Computed values

Task: estimate the harmonic transition-state theory on rev-vdW-DF2 result for the reaction TiBr4* + SiI3* → TiBr3* + SiBrI3* on Si-terminated TiSi(210) (axes b < c < a) (remark: this method missed its lab check on barriers; an adsorbate has partly split; close to its periodic image, so may depend on the cell's size; a lower path, on which other bonds change too, may exist; a much lower path may exist; no saddle was found on the path).
Answer: log10 of the forward rate coefficient in s⁻¹ per surface site at 200 °C, for unit coverages of the reactants -5.1, log10 of the forward rate coefficient in s⁻¹ per surface site at 300 °C, for unit coverages of the reactants -1.8, log10 of the forward rate coefficient in s⁻¹ per surface site at 400 °C, for unit coverages of the reactants 0.5 and log10 of the reverse rate constant in s⁻¹ at 300 °C, per site at unit coverages 1.6